Simulation summary

1. CaMnFeP2 (I-4m2): r²SCAN worst-axis ρ0λ 51.0 ×10⁻¹⁶ Ω m², degree of transport spin polarisation 88 %
2. MnRu4Al3 (P4/mmm): r²SCAN worst-axis ρ0λ 12.9 ×10⁻¹⁶ Ω m²
3. BaCaPd (Pmma, orthorhombic): r2SCAN+rVV10 worst-axis ρ0λ 66.4 ×10⁻¹⁶ Ω m²
4. Mn3NiIr12 (P4/mmm): r²SCAN worst-axis ρ0λ 11.8 ×10⁻¹⁶ Ω m², degree of transport spin polarisation 10 %
5. Ac4AuI5 (C2/m, monoclinic): r2SCAN+rVV10 worst-axis ρ0λ 249 ×10⁻¹⁶ Ω m²
6. Ba4LaS5 (I4/m, tetragonal): r2SCAN+rVV10 worst-axis ρ0λ 47.1 ×10⁻¹⁶ Ω m²
7. Y3Au2Al9 (Immm, orthorhombic): r²SCAN worst-axis ρ0λ 53.5 ×10⁻¹⁶ Ω m²
8. BaCu2InSe4 (I-42m, tetragonal): r2SCAN+rVV10 worst-axis ρ0λ 97.8 ×10⁻¹⁶ Ω m²
9. Mg3VIr4 (P4/mmm, tetragonal): r²SCAN worst-axis ρ0λ 19.0 ×10⁻¹⁶ Ω m²
10. Sc2CoPt (P4/mmm, tetragonal): r²SCAN worst-axis ρ0λ 15.5 ×10⁻¹⁶ Ω m², degree of transport spin polarisation 53 %
11. Ba2ScPd3Sb4 (P-4m2, tetragonal): r2SCAN+rVV10 worst-axis ρ0λ 107 ×10⁻¹⁶ Ω m²
12. Sr2AgAl3 (Cm, monoclinic): r²SCAN worst-axis ρ0λ 36.3 ×10⁻¹⁶ Ω m²
13. AgAu7In2Sb2 (C2/m, monoclinic): r²SCAN worst-axis ρ0λ 29.8 ×10⁻¹⁶ Ω m²
14. YOsGeSi (P2_1/m, monoclinic): r²SCAN worst-axis ρ0λ 41.1 ×10⁻¹⁶ Ω m²
15. Mg2NiGe2 (C2/m, monoclinic): r²SCAN worst-axis ρ0λ 25.0 ×10⁻¹⁶ Ω m²
16. ordered Mg0.5Zn2.5Pt (Immm, orthorhombic): r²SCAN worst-axis ρ0λ 17.4 ×10⁻¹⁶ Ω m²
17. Ca2ScZrBi4 (P2/m, monoclinic): r2SCAN+rVV10 worst-axis ρ0λ 71.8 ×10⁻¹⁶ Ω m²
18. Ba8Rh3Pt (R-3m, rhombohedral): r2SCAN+rVV10 worst-axis ρ0λ 31.4 ×10⁻¹⁶ Ω m²
19. Zr3AsP2 (P6_3/mmc, hexagonal): r²SCAN worst-axis ρ0λ 18.3 ×10⁻¹⁶ Ω m²
20. Cu6Au8Ga (R-3, rhombohedral): r²SCAN worst-axis ρ0λ 14.5 ×10⁻¹⁶ Ω m²
21. Zr2Co3Ge (R-3m, rhombohedral): r²SCAN worst-axis ρ0λ 18.3 ×10⁻¹⁶ Ω m²
22. CoGa2Se4 (P-3m1, trigonal): r2SCAN+rVV10 worst-axis ρ0λ 869 ×10⁻¹⁶ Ω m², degree of transport spin polarisation 100 %
23. YNi5Sb3 (Cmcm, orthorhombic): r²SCAN worst-axis ρ0λ 30.0 ×10⁻¹⁶ Ω m²
24. CaRh2Al9 (I4_1/amd, tetragonal): r²SCAN worst-axis ρ0λ 37.5 ×10⁻¹⁶ Ω m²